PBEsol predicts that NaLiV$_{2}$S$_{4}$ (space group P$\bar{3}$m1, no. 164) (remark: without LO-TO splitting) has a highest-frequency Γ mode without LO–TO splitting of 461 1/cm.